[ωB97M-V/SMD//B3LYP-D4 with 12 explicit outer waters] the aqueous equilibrium [Zn(C2H7O7P2)(H2O)4]⁺ ⇌ [Zn(C2H6O7P2)(H2O)4] + H⁺, ligand, in any protonation state: 1-hydroxyethane-1,1-diphosphonate (remark: this method missed its lab check; the method's mean absolute error on like measurements is 1.6 log units): negative base-10 logarithm of the acid dissociation constant at 25 °C = -0.2, ΔrG⦵(25 °C) = -1.2 kJ mol⁻¹
[HISS] beta-Si3N4 [P63/m], C on Si's site next to C on Si's site, net spin 0 μB at charge 0 and 1 μB at charge -1, in a metastable form at charge -1 (remark: one charge is never the lowest (negative U); the pair isn't bound at some charges; such values missed their lab check): Franck–Condon energy EFC in final charge state 0, from the ground-state geometry of initial charge state -1 = 1.17 eV, Huang–Rhys S of the final charge state 0 after a vertical transition at the geometry of charge state -1 = 12, effective phonon energy ħΩ in charge state 0, along the 0/-1 configuration coordinate = 96 meV, Franck–Condon energy EFC in final charge state -1, from the ground-state geometry of initial charge state 0 = 0.87 eV, Huang–Rhys S of the final charge state -1 after a vertical transition at the geometry of charge state 0 = 9.6, effective phonon energy ħΩ in charge state -1, along the 0/-1 configuration coordinate = 84 meV
[r2SCAN+rVV10] a-SiO₂, surface OH number density = 4.1 per nm², etch step (*O)2Si(OH)2 + HF(g) → (*O)2SiF(OH) + H2O(g) (HF replacing OH), initial Si site coordination: 4 O at 1.60/1.63/1.64/1.64 Å, A_cell = 1.45 nm² (remark: not checked against measurements; one patch of a glass that a learned potential made; one site of one small amorphous model; the surface is metastable, as it has a lower form): adsorption energy before reaction (negative if bound) = -0.78 eV
[HSE] N dangling bond (backed by two Si) with Se in place of the N near the interface of nitrided SiO2 on Si(110), Si side of interface 2, d = 0.2 Å (remark: one site in one model; shallow levels aren't counted): equilibrium charge state for any Fermi level position in the Si gap = 0.00 e
[rev-vdW-DF2] one O atom adsorbed on bare NiSi(010) (Pnma, b < a and b < c) (remark: the same calculation in r2SCAN+rVV10 missed its lab check on barriers; probably depends on the cell's size; the thin slab distorts; the surface is metastable, as it has a lower form): lowest hopping diffusion barrier = 1.099 eV, second-lowest directional hopping barrier for surface diffusion = 2.711 eV
[r²SCAN] C [Fd-3m], Na on C's site, net spin 0 μB at charge +1 and 1 μB at charge 0, in a metastable form at charge 0 (remark: the spin is unsure; may be a broken-symmetry spin state; such values missed their lab check): spectral width of the emission at T = 0 K (e⁻ capture, initial q = +1) = 0.12 eV, full width at half maximum of the emission band at 0 K for hole capture at charge 0 = 0.17 eV
[HSE] diamond-cubic germanium [Fd3̄m], Al_Ge–S_Ge, at the measured lattice, charge 0, spin 1/2, about C3v symmetry, nucleus: Ge with 4 Ge at 2.45 Å, 3.92 Å from the atom with the most spin, mean of 6 alike (remark: the cell is far too small for this state; sensitive to the k-mesh): net spin within the atom's Voronoi cell = 0.016 electrons, atomic s spin population ρs (PAW sphere) = 0.005 electrons, spin-up minus spin-down p occupation in the atom's PAW sphere = 0.003 electrons, integrated d spin density inside the atomic PAW sphere = 0.001 electrons
[PBEsol ΔSCF on r2SCAN+rVV10 geometries] (1̄11)-oriented monoclinic ZrO₂ after surface hydroxylation (4.5 × 10¹⁴ OH/cm² in bridging sites), surface Zr atom (bonded to 8 O; 1.9 Å below the adsorbate-free surface's top heavy atom) beside intact adsorbed SiMe3(OEt), adsorbed at a surface density of 0.75 × 10¹⁴ per cm² (remark: its lab check passed, but had no case like this; its calibration, in a metal, may not carry over; a bond of the surface opens; less sure for a transition metal in a compound): EB(Zr 3d5/2) (adsorbate-free surface E_vac = 0, calibrated to one experimental line) = 185.92 eV
[r2SCAN on HSE06 geometries] monoclinic HfO2 [P21/c], S on O's site next to Sn on Hf's site, charge +1, spin 1/2, on the O site with 3 Hf at a mean 2.08 Å, about C1 symmetry, nucleus: O with 4 Hf at 2.15 to 2.24 Å, 2.84 Å from the atom with the most spin (remark: this charge is never the stable one; in a test radical the isotropic part was over 25% off the all-electron value): a_iso(¹⁷O) = -13.7 MHz, anisotropic part b of the ¹⁷O hyperfine interaction (A∥ = a_iso + 2b) = -7.16 MHz
[HSE06 (relaxed in HSE06)] Cl on O's site in amorphous InGaZnO4 of low density (4.75 g/cm³) (remark: a learned potential made the glass; not checked against measurements; the sites that gave a value needn't be typical): standard deviation over sites of the Fermi level, counted upwards from the conduction band minimum, at which the ion takes two electrons and parts into a neutral O vacancy and a distant ion (charge +1) = 0.23 eV
[harmonic transition-state theory on optB88-vdW//rev-vdW-DF2] the reaction Al(iPr-amd)(CH3)* → Al(CH3)* + iPr-amd* on Al-terminated NiAl(100), iPr-amd: N,N'-diisopropylacetamidinate (remark: the same calculation in rev-vdW-DF2 missed its lab check on barriers; DFT didn't follow the whole path): log10 kf(200 °C) in s⁻¹ = 2.7, log10 kf(300 °C) in s⁻¹ = 4.5, log10 kf(400 °C) in s⁻¹ = 5.8, log10 kb (s⁻¹ per site, unit coverages) at 300 °C = -1.1
[G0W0@ωB97X-D3(BJ)//ωB97X-D3(BJ)] gaseous LaCl2(NMe2), name: dichloro(dimethylamido)lanthanum (remark: not checked against measurements): vertical ionization energy from occupied level 13 (counted from the HOMO, degenerate levels as one) = 22.7 eV, vertical ionization energy from occupied level 14 (counted from the HOMO, degenerate levels as one) = 23.1 eV, vertical ionization energy from occupied level 15 (counted from the HOMO, degenerate levels as one) = 23.1 eV, vertical ionization energy from occupied level 16 (counted from the HOMO, degenerate levels as one) = 25.8 eV, vertical ionization energy from occupied level 17 (counted from the HOMO, degenerate levels as one) = 26.4 eV, vertical ionization energy from occupied level 18 (counted from the HOMO, degenerate levels as one) = 26.7 eV
[rev-vdW-DF2] hydroxylated bixbyite Y2O3(111), with 3.1 bridging OH per nm², band of the rock of CH3 bonded to Si (the 3rd highest in wavenumber of 3 such; one mode per cell) at the reacting site after the step O-H* + SiMe3(NMe2) → O-SiMe3* + HNMe2, 1.9 nm² cell (remark: such values missed their lab check in r2SCAN+rVV10; the product may have lower forms): harmonic normal-mode frequency = 652 cm-1
[r2SCAN+rVV10] a shorted capacitor of polar (Pca21) Hf0.5Zr0.5O2 (001) between Mo(110) electrodes, 8 cation planes thick, ordered alloy, bcc Mo strained to fit the film, abrupt single-domain model, polarization counted from cubic fluorite, polarized from bottom to top, with one added H atom between cation planes 4 and 5 from the bottom, one per 79 Å², neutral cell, planes counted from the interface that the polarization points away from (remark: not checked against measurements): average cation charge from Bader analysis in cation layer 7 = 2.66 e, average cation charge from Bader analysis in cation layer 8 = 2.24 e
[HSE] BN [F-43m], B on N's site, charge -1, spin 1/2, about C3v symmetry, nucleus: N with 4 B at 1.56 Å, 5.18 Å from the atom with the most spin, mean of 3 alike: isotropic hyperfine parameter A_iso of ¹⁴N = 1.09 MHz, nitrogen-14 anisotropic hyperfine parameter (A∥ − a)/2 = 0.28 MHz, ¹⁴N nuclear quadrupole coupling constant = -0.04 MHz, net spin within the atom's Voronoi cell = 0.004 electrons, spin-up minus spin-down p occupation in the atom's PAW sphere = 0.003 electrons
[PBE0-D3(BJ)/SMD//B3LYP-D4] the aqueous oxidation of the Si-Si bond of SiF2-Si on an edge of a ten-atom cage cut from silicon and capped with H, as on a (100) face (a cluster model of silicon) by peracetic acid with HF, 3 further explicit waters, etchant at 1 mol/L, its parts already together, multistep oxidation (remark: this method missed its lab check): effective activation Gibbs energy at 25 °C (maximum rise above the lowest preceding minimum, reactants included) = 49.1 kJ mol⁻¹, log10(k_Eyring/s⁻¹) per bond at 25 °C with 1 mol/L pre-associated etchant = 4.2
[ωB97M-V/SMD//B3LYP-D4 with no outer waters] aqueous [FeCl3(OH)(H2O)]⁻, trigonal bipyramidal, sextet: Fe charge in Knizia's intrinsic atomic orbital scheme = 1.67 e, IAO atomic charge averaged over the Cl ligands = -0.69 e, net charge of the coordinated OH group in the intrinsic atomic orbital basis = -0.63 e, IAO fragment charge of coordinated H2O = 0.05 e, IAO partial charge of the most positively charged hydrogen atom = 0.418 e, spin population on Fe = 4.16
[r²SCAN] ZB gallium(III) arsenide, Zn_Ga–Liᵢ, charge 0, atom: As with 3 Ga at 2.45 to 2.47 Å, 1 Li at 2.46 Å and 1 Zn at 2.50 Å, 2.5 Å from the defect: ground-state Bader charge of As = -0.82 e, change in As Bader charge relative to the perfect crystal = -0.15 e
[RPBE] grain-boundary diffusion of Pt along the (112̄1)[11̄00] symmetric tilt boundary of hcp Ru (remark: the same calculation in r2SCAN missed its lab check): sum of migration energy along [11̄00] and any defect formation energy = 3.05 eV, sum of migration energy along [112̄6̄] and any defect formation energy = 3.05 eV, change in diffusion activation energy from bulk to boundary (direction of lowest activation energy) = -1.63 eV, lowest grain-boundary diffusion activation energy relative to bulk, including the segregation energy = -1.76 eV
[r2SCAN with a full core hole] amorphous In-Zn-O with In:Zn = 5:1, O atom (neighbours In at 2.15 Å (which has 5 O), In at 2.17 Å (6 O), In at 2.18 Å (5 O), Zn at 2.24 Å (5 O)), pristine, quenched model 1, 1 eV broadening, energies calibrated against the measured ZnO peak (remark: such values missed their lab check; a learned potential made the glass): onset energy of the oxygen K-edge NEXAFS spectrum at the 0.25 Mb level = 531.55 eV, center of mass of the O K-edge XAS spectrum between 528 and 548 eV = 537.96 eV, photon energy of the 1st of 3 absorption maxima at the oxygen K edge = 533.7 eV, photon energy of O K-edge absorption peak 2 of 3 = 537.0 eV, photon energy at the 3rd of 3 O K-edge absorption maxima = 539.6 eV
[HSE06 ΔSCF on r2SCAN geometries] amorphous Ga-Zn-O with Ga:Zn = 1:1, O atom (neighbours Ga at 1.86 Å (which has 4 O), Ga at 1.98 Å (5 O), Zn at 2.01 Å (4 O), Zn at 2.18 Å (5 O); 3.94 Å from the defect) at interstitial H (charge -1; as H on metal; nearest metals Zn at 1.6 Å, Zn at 1.7 Å, Ga at 3.2 Å, Ga at 3.2 Å and Ga at 3.5 Å) (remark: not checked against measurements; a learned potential made the glass; usually not the lowest form at this charge; includes a lasting rearrangement of the glass; without the cell's charged background, about 0.2 eV higher per unit of positive charge): O 1s core-level binding energy shift relative to the O average in the defect-free film = -0.05 eV
[r²SCAN] a-InGaZnO (In:Ga:Zn = 1:4:1), O atom (bonded to 2 Ga and 1 Zn; to 3 Ga without the defect; 3.90 Å from the defect) at interstitial H (charge +1; as a hydroxyl; nearest metals Zn at 2.5 Å, Ga at 2.6 Å, In at 2.6 Å, Ga at 2.8 Å and Ga at 2.8 Å) (remark: such values missed their lab check; a learned potential made the glass; includes a lasting rearrangement of the glass): C_Q(¹⁷O) = 4.98 MHz, asymmetry parameter η of the electric field gradient tensor = 0.49
[r2SCAN+rVV10] monoclinic arsenic(III) selenide [P2₁/c], Pt_As, site 4e (3 × Se, mean bond length 2.42 Å): r_min(Pt–Se), charge state q = +1 = 2.45 Å, distance of the Pt atom from the lattice site, charge +1 = 0.55 Å, r_min(Pt–Se), charge state q = 0 = 2.46 Å, distance of the Pt atom from the lattice site, charge 0 = 0.52 Å, r_min(Pt–Se), charge state q = -1 = 2.44 Å, distance of the Pt atom from the lattice site, charge -1 = 0.54 Å
[rev-vdW-DF2] adsorbed AsH₃ on bare Pd(111), coverage 0.95 per nm², reacted: split into As (on Pd) and 3 × H (on Pd), 3 As-H bonds opened (remark: the same calculation in r2SCAN+rVV10 missed its lab check; other products may be lower): reactive adsorption energy from the gas (negative if exothermic) = -3.99 eV
[r²SCAN] 4H-silicon carbide [P6₃mc], Ti_C, 4H, Ti on the C(h) site, relaxed off-center into an interstitial–vacancy-like configuration, q = +1, 1 unpaired electron: distance r(Ti–C) to the 3rd–4th nearest C (counting atoms neighbouring Ti or its initial position) = 2.45 Å, radial force constant for the 3rd to 4th shortest Ti–C contacts (counting C atoms neighbouring Ti or its unrelaxed site) = 1.9 eV/Å², interatomic distance between Ti and the 4th through 5th closest of the silicon atoms adjacent to it or to its unrelaxed position = 2.48 Å, k_stretch(Ti–Si) for the 4th–5th closest Si to Ti among those adjacent to it or to its initial site = 6.7 eV/Å², interatomic distance between Ti and the 6th nearest of the silicon atoms neighboring it or its starting position = 3.10 Å, Ti–Si bond-stretching force constant (6th closest Si atom among the neighbours of Ti and of its original site) = -1.0 eV/Å²
[ωB97X-D3(BJ)] the product complex of the gas-phase ligand exchange YCl3 + AlI3 → YCl2I + AlClI2, singlet: Al-Cl internuclear distance for the bond formed in going from reactants to products = 2.17 Å, MBO of the Al–Cl bond that forms in the reaction = 0.93
[RPBE//rev-vdW-DF2] the reaction WCl5(g) + 5/2 Al(CH3)3(g) → W(s) + 5/2 Al(CH3)Cl2(g) + 5/2 C2H6(g) (remark: this method missed its lab check, putting depositions too far uphill): electronic energy change of the reaction, ΔE = -6.22 eV, reaction Gibbs energy at 200 °C with all gaseous species at partial pressures of 1 bar = -6.51 eV, reaction Gibbs energy at 300 °C with all gaseous species at partial pressures of 1 bar = -6.60 eV, reaction Gibbs energy at 400 °C with all gaseous species at partial pressures of 1 bar = -6.69 eV
[r2SCAN with a full core hole] a-InGaZnO (In:Ga:Zn = 2:1:2), O atom (neighbours Ga at 1.85 Å (which has 4 O), Zn at 2.04 Å (4 O), In at 2.07 Å (5 O); 1.38 Å from the defect) at an O vacancy (charge +2; the missing O was bonded to 2 In and 1 Ga; nearest metals Ga at 2.0 Å, In at 2.4 Å, In at 2.4 Å, Zn at 3.1 Å and Ga at 3.3 Å) (remark: such values missed their lab check; a learned potential made the glass): O K-edge absorption onset shift relative to the same atom without the defect = -0.12 eV, shift of the intensity-weighted mean energy of the O K-edge absorption vs. the same atom with the defect absent = 0.54 eV
[r2SCAN ΔSCF] HZO (HfZrO₄) [Pc], Sc_Hf–Y_Hf, polar orthorhombic phase, Hf and Zr in alternate (001) planes, charge 0, atom: Sc with 7 O at 2.09 to 2.44 Å, part of the defect (remark: such values missed their lab check, which had only other elements): Sc 2p core-level binding energy shift relative to substitutional Sc on the Hf site in charge state -1 = 0.09 eV, Sc 2p BE shift due to initial-state effects, relative to the Sc-on-Hf defect at q = -1 = 0.05 eV, final-state screening term in ΔEB(Sc 2p) relative to Sc_Hf(q = -1) = 0.04 eV
[r2SCAN+rVV10//rev-vdW-DF2] CHCHCCHC surface species on tetragonal MoSi₂(110) with Mo and Si in the outermost layer (remark: the same calculation in rev-vdW-DF2 missed its lab check): E_form using CH₄ gas and H₂ gas as references = 6.03 eV
[HSE] near-interface O vacancy in HfSiO₄/Si(001), d = 4.0 Å into a-HfSiO₄ from interface #1, Si(001) (upper face)/HfSiO₄, site CN = 2 (Hf) + 1 (Si) (remark: one site in one model): net spin moment, q = +1 = 1 Bohr magnetons, R_min(Hf-Hf) across the vacancy (charge +1) = 3.03 Å, maximum Hirshfeld spin moment on a single atom (Hf), charge state +1 = 0.47 Bohr magnetons
[r2SCAN+rVV10] amorphous-phase Y₂Si₂O₇, reaction Y-O + NH3 → Y-NH2 + H-O of one molecule with one Y-O bond, one bond, 2.26 Å, low-TS and low-product site, attacked Y: 8 O, leaving O: 1 Si, 2 Y, at 98° and 141° to the bond (remark: this method missed its lab check on reaction energies; a learned potential made the glass; other bonds change too; the search is unsure in glasses with a metal; the attacked bond doesn't fully break): ΔrG at 25 °C and gas partial pressures of 1 bar each = -0.04 eV, ΔrG at 400 °C and gas partial pressures of 1 bar each = 0.60 eV, ΔrG at 900 °C and gas partial pressures of 1 bar each = 1.41 eV